When Cr2Fe4O9 (space group Cm) is calculated with r2SCAN+U, the maximum magnetic moment on an individual atom is 3.89 μB, the saturation magnetisation μ_0M_s is 0.00 T and the energy change from FM to the most stable non-FM ordering is -153.7 meV per magnetic atom.
We ran r2SCAN+rVV10 on Nb2BaKSe6 (space group Cm) and found that its E_form is -1.34 eV atom⁻¹.